Computed values

compound  symmetry  system  functional  remark  M_tot per cell [μ_B]  maximum spin magnetic moment on a single atom [μ_B]
CrV2MoO6  R3  Al substituting for Mo, 1 in 4  SOGGA  not the ground state; doubtful  19  2.649